With collision-limit rate theory on ωB97M-V//ωB97X-D3(BJ), we obtain for the insertion channel of the gas-phase SiCl2 + AlCl3 reaction leading to Al(SiCl3)Cl2 (remark: this method missed its lab check on rates; no saddle was found, and the real rate may be far lower; may be far slower at low pressure) a log10 k∞ at 100 °C (upper limit, k∞ in cm³ molecule⁻¹ s⁻¹) of -9.5, a log10 k∞ at 200 °C (upper limit, k∞ in cm³ molecule⁻¹ s⁻¹) of -9.5, a log10 k∞ at 300 °C (upper limit, k∞ in cm³ molecule⁻¹ s⁻¹) of -9.5 and a log10 k∞ at 400 °C (upper limit, k∞ in cm³ molecule⁻¹ s⁻¹) of -9.5.